| Crystal | System | Functional | Remark | Quadrupole coupling C_Q of ¹⁷O [MHz] |
|---|---|---|---|---|
| low-density amorphous structure of InGaZnO4 at 4.75 grams per cubic centimetre | O atom (bonded to 1 In, 1 Ga and 1 Zn; 3.81 Å from the defect) at an O vacancy (charge 0; the missing O was bonded to 3 In; nearest metals In at 1.9 Å, In at 2.0 Å, In at 3.0 Å, Zn at 3.3 Å and In at 3.6 Å) | HSE06 on r2SCAN geometries | such values missed their lab check; a learned potential made the glass | 5.17 |